Simulation summary

| compound | symmetry | system | observed | method | E_vac − EF [eV] |
|---|---|---|---|---|---|
| Se | Pm-3m | (111) surface, 12.9 Å film | Se (grey, P3121): work function 5.9 eV | PBEsol | 5.08 |